First-principles data

Compound, Space group, Case, Theory, Remark, Result, measured
ZrN, P63/mmc, -, LDA, -, lowest optical phonon at the zone centre (negative if imaginary) 128.3 cm⁻¹, -
IrTiO4, #47, -, LDA, doubtful: it includes the strain energy of another functional's geometry, formation energy -2.24 eV per atom, -
ZnMg5SSe5, #6, -, PBE, -, formation energy -1.17 eV per atom, -
Mo2SSe3, -, "freestanding sheet, -1.5% biaxial strain in its plane", rSCAN, doubtful, ionization energy 5.85 eV, -
Nb5As6, #193, -, PET-OMat-S (machine-learned potential), -, lowest optical phonon at the zone centre (negative if imaginary) -74.44 cm⁻¹, -
LaNd, #166, +0.75% biaxial strain in the (0001) plane, MACE-MPA-0 (machine-learned potential), -, volume 36.7 Å³ per atom, -
Li4Cl3Br, R-3m, at 4 GPa, PBE, -, change in volume -10.04 %, -
Na3NbS4, P-43m, -, SevenNet-l3i5 (machine-learned potential), -, bulk modulus 6 GPa, -
nitratine (NaNO3), #167, +1% uniaxial strain along [11-20], HSE06@PBE, -, theoretical smallest direct gap 5.508 eV, -
W2GaCuO8, #3, -, r²SCAN, doubtful, hole mass (harmonic mean over directions) 3.350 m_e, -
Zn3MgO4, #156, +1.6% biaxial strain in the (0001) plane, r²SCAN, -, strain normal to the (0001) plane -1.843 %, -
cubic MoZnSr2O6, -, at 7.5 GPa, PET-MAD-S 1.6 (machine-learned potential), without LO-TO splitting, highest zone-center phonon 874 cm⁻¹, -
Pb2SbNbO6, #123, -, PBEsol, -, volume 14.0 Å³ per atom, -
Ga2YN3, #71, -, PBE, doubtful, hole mass (harmonic mean over directions) 0.300 m_e, -
MoWV2S8, #25, -, PBE+D3(BJ), -, formation energy -0.98 eV per atom, -
BiSbTe3, C2/m, -, PBE+D3(BJ), -, volume 32.6 Å³ per atom, -
Cu3YBa2O8, #123, "-3% biaxial strain in the (001) plane, other dimensions held", PBE, doubtful, density of states within about 0.4 eV of the Fermi level 0.461 states/eV per atom, -
Ti3VO8, C222, -, PBEsol, -, volume 11.2 Å³ per atom, -
MnLa2SiO6, #123, -, optB88-vdW, -, magnetic moment 0.33 μB per atom, -
α-NaS, P-62m, -1% biaxial strain in the (0001) plane, PBE, -, lattice constant a 7.594 Å; lattice constant c 5.404 Å; density 2.032 g/cm³; mean distance to the nearest neighbour 2.513 Å; shortest distance from Na to its first shell of neighbours 2.840 Å; longest distance from Na to its first shell of neighbours 2.936 Å, "unstrained NaS (α, Na2O2 type, P-62m): a = 7.629, c = 5.394 Å (X-ray diffraction), density 2.01 g/cm³"
AlBN2, -, freestanding sheet, r²SCAN, without LO-TO splitting, highest zone-center phonon 1288 cm⁻¹, -
Al5PAs2Sb2, #8, -, PBE, -, shortest distance from Sb to its first shell of neighbours 2.643 Å; longest distance from Sb to its first shell of neighbours 2.678 Å, -
Al2InScN4, #82, "+2% biaxial strain in the (001) plane, other dimensions held", PBE, -, "energy relative to the unstrained cell 10.48 meV/atom; mean in-plane stress, positive in tension 6.499 GPa", -
Pb2ZrSnO6, Amm2, -, HSE06, -, theoretical band gap 3.41 eV, -
AlB2-type ScB2, -, "-1.5% uniaxial strain along [1-100], other dimensions held", PBE, -, lowest optical phonon at the zone centre (negative if imaginary) 418.3 cm⁻¹, -
K2BrI, #123, -, PBE, -, electron effective mass 0.37 electron masses, -
Zn2LiNa3S4, #44, "+2.4% uniaxial strain along [100], other dimensions held", r²SCAN, -, mean distance to the nearest neighbour 2.488 Å; shortest distance from Li to its first shell of neighbours 2.310 Å; longest distance from Li to its first shell of neighbours 2.363 Å, -
AlGaAs2, #8, -, r²SCAN, -, theoretical band gap 1.33 eV, -
Hf2ZrGeO8, P2, -, PBEsol, -, theoretical smallest direct gap 3.826 eV, -
SnZrCs4I12, #166, "+2.25% biaxial strain in the (11-20) plane, other dimensions held", PBE, -, electron effective mass 0.53 electron masses, -
stannite SnFeCu2S4, -, +1.5% uniaxial strain along [110], PET-OMat-S (machine-learned potential), -, "energy relative to the unstrained cell 1.119 meV/atom; uniaxial stress, positive in tension 1.158 GPa", -
CuGaS2, P3m1, "+2% biaxial strain in the (10-10) plane, other dimensions held", LDA, "doubtful: the average over energy may be far from the value at the Fermi level itself, and can even change the other way", density of states within about 0.2 eV of the Fermi level 0.178 states/eV per atom, -